Computed values

Br1 Ga1 I2 (space group P-1), at a pressure of 8 GPa by rVV10 -> average volume per atom 28.2 Å3/atom
Ga3 N8 Sc5 (space group R-3m) by PET-MAD-S 1.6 (machine-learned potential) -> average volume per atom 10.6 Å3/atom
Hg1 Mg1 O4 Zn2 (space group P3m1) by MACE-MPA-0+D3(BJ) (machine-learned potential) -> average volume per atom 13.3 Å3/atom
ZrS2 (space group R-3m), -0.5% biaxial strain in the (0001) plane by HSE06+D3(BJ) -> average volume per atom 21.4 Å3/atom